Task: estimate the LAK on r²SCAN geometries result for a Zn atom (bonded to 4 O; 3.58 Å from the defect) at an O vacancy holding one H (charge +1; as H on metal; the missing O was bonded to 1 In, 1 Ga and 2 Zn; nearest metals Zn at 1.6 Å, In at 2.0 Å, Ga at 2.5 Å, Zn at 3.1 Å and Zn at 3.3 Å) in non-crystalline In–Ga–Zn oxide with [In]:[Ga]:[Zn] = 1:1:2 (remark: such values missed their lab check; a learned potential made the glass; includes a lasting rearrangement of the glass).
Answer: quadrupole coupling C_Q of ⁶⁷Zn 17.4 MHz

Task: estimate the transition-state theory on ωB97M-V//r²SCAN+rVV10 result for the etch step (*O)2Si(OH)2 + HCl(g) → (*O)2SiCl(OH) + H2O(g) (HCl replacing OH) on amorphous SiO2 with an OH coverage of 4.1 nm⁻² (at a site where one Si atom starts bonded to O at 1.60, O at 1.63, O at 1.64, O at 1.64 Å, 1.45 nm² cell) (remark: r2SCAN+rVV10 missed its lab check on barriers; one patch of a glass that a learned potential made; one site of one small amorphous model; the surface is metastable, as it has a lower form).
Answer: log10 of the rate of crossing the barrier in s⁻¹ (from the gas at 1 Torr, per free site, 25 °C) -8.3, log10 of the rate of crossing the barrier in s⁻¹ (from the gas at 1 Torr, per free site, 250 °C) -3.7, log10 of the rate of crossing the barrier in s⁻¹ (from the gas at 1 Torr, per free site, 600 °C) -1.2, log10 of the rate constant of crossing the barrier in s⁻¹ (from the adsorbed state, 25 °C) -3.0, log10 of the rate constant of crossing the barrier in s⁻¹ (from the adsorbed state, 250 °C) 3.4 and log10 of the rate constant of crossing the barrier in s⁻¹ (from the adsorbed state, 600 °C) 6.8

Task: estimate the RPBE on rescaled rev-vdW-DF2 geometries result for Cu in place of one Ta atom 3.3 Å below the N-terminated ε-TaN(10-11) surface (remark: the same calculation in rev-vdW-DF2 missed its lab check on pure metals).
Answer: substitution energy (Cu taken from solid Cu, Ta returned to solid Ta) 3.53 eV

Q: What does B2GP-PLYP-D3(BJ)//ωB97X-D3(BJ) give for e + FeI3 → I + FeI2+ + 2e (dissociative ionization, gas phase) (remark: not checked against measurements; includes a large, rough spin-orbit shift; a ground state's spin is unsure)?
A: The thermochemical threshold energy at 0 K is 10.38 eV.

Q: What does RPBE//r²SCAN+rVV10 give for an inhibitor layer of 2,2,6,6-tetramethyl-3,5-heptanedione (enol) (bound by Hthd → C11H19O2* + ½ H2) on pristine Mo(110) (1.54 nm² cell) (remark: r2SCAN+rVV10 missed its lab check on layers' densities and losses)?
A: The reaction energy per added molecule (from 0 to 0.7 per nm²) is -0.70 eV, the reaction energy per added molecule (from 0.7 to 1.3 per nm²) is -0.38 eV and the reaction energy per added molecule (from 1.3 to 2 per nm²) is 2.07 eV.

Task: estimate the r²SCAN+rVV10 result for wurtzite AlN doped with 16.7% La on the cation sites ((0001) film at +3% biaxial strain, one quasi-random Al40La8N48 cell).
Answer: volume per cation site 24.60 Å³, c/a ratio 1.521, mean internal parameter u 0.3911 and mean in-plane stress (positive if tensile) 9.4 GPa

Task: estimate the PBEsol (partly with r²SCAN force constants) + T-matrix and Boltzmann transport result for Mo on Ga's site in α-Ga2O3 (space group R-3c) (charge +3, no free-carrier scattering, 1e20 defects/cm³, averaged over directions) (remark: the same calculation in r2SCAN missed its lab check on dopants that give free carriers; the defect's scattering is probably a little low; the change in the bonds probably reaches beyond the atoms calculated).
Answer: reduction of the lattice thermal conductivity at 300 K 18 % and added thermal resistivity at 300 K 15 m K/kW

Task: estimate the ωB97M-V//ωB97X-D3(BJ) result for the reaction AlCl2(NH2)⁺(g) → AlCl2(g) + NH2⁺(g) (remark: not checked against measurements).
Answer: dissociation energy at 0 K 5.83 eV

Q: What does DFT-r2SCAN give for Ti_{Al} in tetragonal zirconium trialuminide (Al3Zr) (space group I4/mmm) (the 4c Al site, D023 structure) (remark: it's magnetic in only some functionals)?
A: The relaxation volume (200-site supercell) is 5.9 Å³, the distance from the defect atom to the nearest Al atom is 2.81 Å, the Bader charge of the Ti defect atom is 0.81 e and the local magnetic moment of the Ti defect atom along the cell's is 1.04 μB.

Q: What does harmonic transition-state theory on optB88-vdW//rev-vdW-DF2 give for the reaction Co(CO)4* → Co(CO)3* + CO* on Co(0001) (remark: the same calculation in rev-vdW-DF2 missed its lab check on barriers; a ligand is bound by another atom than usual; it probably has a faster way to split; further bonds break past the saddle)?
A: The log10 of the forward rate constant in s⁻¹ (200 °C) is 11.0, the log10 of the forward rate constant in s⁻¹ (300 °C) is 11.4, the log10 of the forward rate constant in s⁻¹ (400 °C) is 11.7 and the log10 of the backward rate constant in s⁻¹ (300 °C, per site at unit coverages) is 8.8.

Q: What does r²SCAN + transition-state theory give for interstitial H in non-crystalline In-Ga oxide of metal ratio In:Ga = 3:1 (180-atom sample no. 4) (remark: a learned potential made the glass; not checked against measurements)?
A: The ratio of the proton's diffusivity to the deuteron's (at 100 °C) is 4.3, the ratio of the proton's diffusivity to the deuteron's (at 200 °C) is 2.7, the ratio of the proton's diffusivity to the deuteron's (at 300 °C) is 2.1 and the ratio of the proton's diffusivity to the deuteron's (at 400 °C) is 1.8.

Task: estimate the r²SCAN+rVV10 result for the etch step (*Si)3Si(CH3) + HF(g) + HF(g) → (*Si)2SiF(CH3) + *SiH + HF(g) (HF breaking the Si-Si back bond, with a second HF as the proton's relay) on CH3-Si(111) (every atop Si site bearing one CH3) (1.15 nm² cell) (remark: not checked against measurements; a better way to the gas may need less).
Answer: desorption energy of the gaseous product 0.35 eV

Task: estimate the HISS result for an O vacancy near the interface of Al2O3 on 4H-SiC(0001) (3.1 Å into the amorphous Al2O3 from interface 2, the C face, (000-1), of 4H-SiC against Al2O3, at a site bonded to 3 Al, Fermi level at the VBM of 4H-SiC, against O2 molecules) (remark: one site in one model; a lower structure may be missing; not checked against measurements).
Answer: formation energy (charge +2) 2.64 eV

Q: What does DFT-r2SCAN give for a freestanding 1.15-nm-thick (111)-oriented thin film of cubic aluminum (Al) (space group Fm-3m) (5 atomic layers, with 7.3 N atoms/nm² adsorbed in an ordered layer on the top face, 300 K, current along [1-21]) (remark: not checked against measurements)?
A: The ballistic conductance per width (Fermi level shifted by -0.2 eV) is 10.9 G₀/nm, the ballistic conductance per width (Fermi level shifted by -0.1 eV) is 12.5 G₀/nm, the ballistic conductance per width (Fermi level shifted by +0.1 eV) is 12.4 G₀/nm and the ballistic conductance per width (Fermi level shifted by +0.2 eV) is 11.3 G₀/nm.

Task: estimate the PBE0-D3(BJ)//ωB97X-D3(BJ) result for the gas-phase dissociative ionization e⁻ + SiMe(NH2)2 → Si(NH2)2⁺ + CH3 + 2 e⁻ (remark: not checked against measurements).
Answer: thermochemical threshold energy at 0 K 9.85 eV

Task: estimate the HSE06 on r²SCAN geometries result for an H atom (neighbours Zn at 1.64 Å (which has 3 O), In at 2.12 Å (4 O), Zn at 2.13 Å (4 O); nearest O at 2.48 and 2.61 Å) at interstitial H (charge -1; as H on metal; nearest metals Zn at 1.6 Å, In at 2.1 Å, Zn at 2.1 Å, Ga at 3.0 Å and In at 3.2 Å) in a-InGaZnO4 at a low density of 4.75 g/cm³ (remark: such values missed their lab check, which had only other elements; a learned potential made the glass; usually not the lowest form at this charge).
Answer: quadrupole coupling C_Q of ²H 0.051 MHz and field-gradient asymmetry η 0.60